| Crystal | System | Functional | Remark | Result |
|---|---|---|---|---|
| reaction TiCp(NH)Cl3* + H* → TiCp(NH)Cl2* + HCl* on N/Ti-terminated TiN(100) | - | rev-vdW-DF2 | a reactant or product has no intact minimum | Ti-Cl distance in the transition state (breaking bond) 3.33 Å; Cl-H distance in the transition state (forming bond) 1.42 Å; magnitude of the transition state's imaginary frequency (rigid slab) 130 cm-1; net Bader charge on the adsorbate in the transition state -0.90 e; zero-point correction to the forward barrier 0.00 eV |
| reaction Ti(CH3)Cl3* → Ti(CH3)Cl2* + Cl* on Al-terminated γ-TiAl(110) precovered with 8.8 H per nm² | periodic surface cell of 1.37 square nanometres | rev-vdW-DF2 | - | Ti-Cl distance in the transition state (breaking bond) 3.36 Å; magnitude of the transition state's imaginary frequency (rigid slab) 62 cm-1; net Bader charge on the adsorbate in the transition state -1.83 e; zero-point correction to the forward barrier -0.02 eV |